Calculations on Bi₄PbSrO₈ (Cm, #8) with r2SCAN+D3(BJ) yield a volume per atom of 17.8 Å3/atom.

Calculations on ordered MgHf₀.₅Ti₀.₅N₂ (P1, #1) with DFT (PBEsol) (remark: doubtful: the cells may differ in a second way, such as a distortion that only some of them made, so their differences needn't come from the stated change) yield a hole conductivity effective mass (directional harmonic mean) of 1.488 m_0 and a total energy with respect to the P2/m-ordered phase of -4.972 meV per atom.